DFT results

Crystal & Symmetry & Case & Method & Remark & Result & measured \\
\hline
cotunnite-type MnF$_{2}$(001) surface & - & 10.3 Å film & DFT-HSE06 & not the ground state; doubtful: the cells may differ in a second way, such as a distortion that only some of them made, so their differences needn't come from the stated change & electron affinity χ 3.08 eV & - \\
tetragonal Nb$_{5}$Cu intermetallic & P4/mmm & - & DFT-PBEsol & - & average volume per atom 16.5 A^3/atom & - \\
rhombohedral ZrTaCo$_{3}$Ni intermetallic & R3m & - & DFT-r2SCAN & doubtful & ΔE$_{f}$ -0.17 eV per atom & - \\
Ta4GaTe4S4 & F-43m & - & PET-MAD-S 1.6 (machine-learned potential) & - & ΔE$_{f}$ -0.83 eV per atom & - \\
Ti2Mo8Ge3Si3 & P1 & neutral Si vacancy (site 2 of 2), 32-atom cell & DFT-HSE06 & - & density of states N(E) averaged over approximately E$_{F}$ ± 0.4 eV 0.397 states/eV per atom & - \\
rhombohedral Ag$_{3}$SbSe$_{3}$Te & R3m & - & DFT-PBEsol & - & average volume per atom 33.5 A^3/atom & - \\
tetragonal silver mercury indium telluride (AgHg$_{2}$InTe$_{4}$) & I$\bar{4}$2m & Bi$_{Te}$ center, 1 in 16 & DFT (LDA) & doubtful & total spin moment m$_{s}$ of the cell 0.000 μB; largest local magnetic moment (spin contribution) 0.000 μB & - \\
orthorhombic Ta$_{3}$WS$_{6}$Se$_{2}$ & Imm2 & P$_{Se}$ center, 1 in 4 & rVV10 & - & density of states N(E) averaged over approximately E$_{F}$ ± 0.4 eV 0.532 states/eV per atom & - \\
monoclinic Cs$_{2}$PbSbH(010) surface & P2$_{1}$/m & 7.0 Å film & rMS-RPBEl & - & electron affinity χ 1.86 eV & - \\
orthorhombic Sr$_{2}$CdPAs & Cmc2$_{1}$ & - & DFT (LDA) & - & conduction-band effective mass 0.10 m_e & - \\
monoclinic Mn$_{2}$Pd$_{3}$Au$_{6}$ intermetallic & C2/m & - & DFT-r2SCAN & - & average volume per atom 16.4 A^3/atom & - \\
rhombohedral tin sulfide (SnS$_{2}$) & R$\bar{3}$m & Ca$_{Sn}$ center (site 2 of 2), 1 in 12 & HSE06+D3(BJ) & doubtful: the cell, or its vacuum, may be too small for this result & computed widest gap in the density of states around E$_{F}$ 0.851 eV; computed occupied-unoccupied gap 0.810 eV; largest local magnetic moment (spin contribution) 0.390 μB & SnS2 (P-3m1): band gap = 2.28 eV (single crystal, p-type, halogen-free vapor transport, 5% excess sulfur) \\